Compound & Space group & Functional & Atomic volume [A^3/atom] \\
\hline
Pd4PbGeAs2 & Imm2 & r2SCAN+rVV10 & 17.9 \\
AgCd2GaTe4 & I-4 & r2SCAN+rVV10 & 32.3 \\